First-principles data

formula; symmetry; case; method; remark; result
Co3 Cu4 Ni3; No. 156; zinc-for-nickel substitution (Zn_Ni) (next to 6 Co and 6 Ni), 11.1% Zn; DFT-r2SCAN; -; "N(E) within ~0.4 eV of EF 0.708 states/eV per atom; spin polarization near the Fermi level -52.58 %; net magnetic moment of the simulation cell (spin only) 20.24 Bohr magnetons; max. atomic spin moment ms 1.981 Bohr magnetons"
Pt2 S4 Te2 V1; No. 2; -; HSE06+D3(BJ); -; "N(E) within ~0.4 eV of EF 0.212 states/eV per atom; spin polarization near the Fermi level 21.31 %; max. atomic spin moment ms 1.810 Bohr magnetons"
ordered InP₀.₂₅Sb₀.₇₅; No. 160; neutral antimony self-interstitial (Sbᵢ), 32-atom cell; DFT-HSE06; doubtful: a label or description may not fit the structure that was computed; N(E) within ~0.4 eV of EF 0.095 states/eV per atom
Ti3S4Se2; P3m1; neutral S vacancy (site 1 of 4), 36-atom cell; optB88-vdW; -; N(E) within ~0.4 eV of EF 0.470 states/eV per atom
Al4 C6 Hf2 Zr1; No. 160; -; r2SCAN+SOC; -; N(E) within ~0.4 eV of EF 0.118 states/eV per atom
BaNiCu2; R3m; neutral Cu-on-Ni antisite, 32-atom cell; r2SCAN+rVV10; -; N(E) within ~0.4 eV of EF 0.548 states/eV per atom
Ag1 Al2 Te4; No. 111; neutral silver monovacancy (V_Ag), 28-atom cell; DFT-HSE06; -; N(E) within ~0.4 eV of EF 0.188 states/eV per atom
Al2 Ba1 Mg5; No. 71; strontium-for-barium substitution (Sr_Ba), 12.5% Sr; DFT-PBEsol; -; N(E) within ~0.4 eV of EF 0.434 states/eV per atom
Zn3 Zr1; No. 221; -; r2SCAN+SOC; -; N(E) within ~0.4 eV of EF 0.609 states/eV per atom
O1 Y3 Zr1; No. 221; neutral yttrium self-interstitial (Yᵢ), 40-atom cell; LAK; -; N(E) within ~0.4 eV of EF 1.002 states/eV per atom
As2 Hf1 Ni2; No. 164; cobalt-for-nickel substitution (Co_Ni), 1 in 12; DFT-r2SCAN; -; N(E) within ~0.4 eV of EF 0.616 states/eV per atom
Hf6PdCu; C2/m; Cd substituting for Cu, 1 in 4; DFT-HSE06; -; N(E) within ~0.4 eV of EF 0.708 states/eV per atom
Ga1 Pt2 Ti3; No. 123; mercury-for-gallium substitution (Hg_Ga), 1 in 4; r2SCAN+rVV10+SOC; -; N(E) within ~0.4 eV of EF 0.933 states/eV per atom
C4 Ga1 Ti8; No. 12; manganese-for-titanium substitution (Mn_Ti) (site 2 of 2), 1 in 16; r2SCAN-L; -; N(E) within ~0.4 eV of EF 0.626 states/eV per atom
C3 Cr2 N5 Ti6; No. 1; neutral carbon monovacancy (V_C) (site 2 of 3), 32-atom cell; DFT-HSE06; -; "N(E) within ~0.4 eV of EF 0.224 states/eV per atom; spin polarization near the Fermi level -12.43 %; net magnetic moment of the simulation cell (spin only) 9.401 Bohr magnetons; max. atomic spin moment ms 2.661 Bohr magnetons"
PdAu2Ag5; Pbam; -; vdW-DF3-opt1; -; N(E) within ~0.4 eV of EF 0.300 states/eV per atom
Fe2 Mn1 Ti3; No. 123; -; DFT-PBEsol; -; "N(E) within ~0.4 eV of EF 0.635 states/eV per atom; spin polarization near the Fermi level -16.15 %; G_VRH 88.61 GPa; VRH-averaged elastic modulus E 232.0 GPa; elastic stiffness c11 378.0 GPa; elastic stiffness c12 120.7 GPa"
Cu4Sn3Bi; Pmm2; Cd substituting for Bi, 1 in 4; r2SCAN+SOC; -; N(E) within ~0.4 eV of EF 0.326 states/eV per atom
Mg1 N1 Sr3; No. 221; oxygen-for-nitrogen substitution (O_N), 1 in 8; r2SCAN+rVV10; -; N(E) within ~0.4 eV of EF 0.738 states/eV per atom
Hf5Ti2C3N4; R3m; -; r2SCAN+SOC; doubtful: the average over energy may be far from the value at the Fermi level itself, and can even change the other way; N(E) within ~0.4 eV of EF 0.267 states/eV per atom
Ag4 Ba2 Bi1 Sn3; No. 115; -; r2SCAN+SOC; -; N(E) within ~0.4 eV of EF 0.439 states/eV per atom
Al2 C3 Ti4 V1; No. 166; chlorine-for-carbon substitution (Cl_C) (next to 3 Ti and 3 V), 1 in 12; DFT-HSE06; -; N(E) within ~0.4 eV of EF 0.306 states/eV per atom
Al2 Co1; No. 123; zinc-for-aluminum substitution (Zn_Al), 1 in 16; DFT-HSE06; -; N(E) within ~0.4 eV of EF 0.263 states/eV per atom
CuAg3Ge2S6; P1; -; DFT-PBEsol; -; "N(E) within ~0.4 eV of EF 0.147 states/eV per atom; alloy formation enthalpy from the Imm2 parent compounds Cu₂GeS₃ and Ag₂GeS₃ 4.817 meV atom⁻¹"
Au1 Ni8 Pt8 Sc4 Zn3; No. 42; -; DFT-PBEsol; -; "N(E) within ~0.4 eV of EF 0.677 states/eV per atom; alloy formation enthalpy from the Imm2 parent compounds ScNi₂Pt₂Au and ScNi₂Pt₂Zn -7.929 meV atom⁻¹"
Co1 In1; No. 191; magnesium-for-indium substitution (Mg_In) (site 2 of 2), 1 in 18; DFT-PBEsol; -; "N(E) within ~0.4 eV of EF 1.086 states/eV per atom; spin polarization near the Fermi level -59.58 %; max. atomic spin moment ms 1.056 Bohr magnetons"
Ga6 Ru1 Sr2; No. 147; germanium-for-gallium substitution (Ge_Ga), 1 in 18; r2SCAN+SOC; -; N(E) within ~0.4 eV of EF 0.396 states/eV per atom
C8 Hf3 Nb1 Ta4; No. 8; -; DFT-HSE06; -; N(E) within ~0.4 eV of EF 0.232 states/eV per atom
Ni7Al; Fm-3m; Zn substituting for Al, 1 in 4; DFT-r2SCAN; -; "N(E) within ~0.4 eV of EF 0.982 states/eV per atom; spin polarization near the Fermi level -61.81 %; net magnetic moment of the simulation cell (spin only) 15.63 Bohr magnetons; max. atomic spin moment ms 0.802 Bohr magnetons"
HfPt9Sn2; P4/mmm; -; DFT-PBEsol; -; N(E) within ~0.4 eV of EF 0.312 states/eV per atom
Re3 S4 Sn1 Te4; No. 160; neutral sulfur monovacancy (V_S) (next to 2 Re), 24-atom cell; HSE12s; -; N(E) within ~0.4 eV of EF 0.322 states/eV per atom
ZrHfS3Te; Cm; -; DFT (LDA); -; N(E) within ~0.4 eV of EF 0.183 states/eV per atom